Computed values

Crystal	Space group	Method	Formation energy referenced to the Pm-3m phases of VW and VFe [meV atom⁻¹]	VRH Poisson's ratio	Aggregate compressional wave velocity V<sub>P</sub> [km/s]	Transverse elastic wave velocity in the polycrystal [km/s]	Debye temperature Θ<sub>D</sub> from the average sound velocity [K]
Fe3 V4 W1	Im-3m	PBEsol	31.02	0.320	6.185	3.182	461.1